Calculated properties

trigonal NaLaNi (No. 164) / r2SCAN / volume 31.4 Å³/atom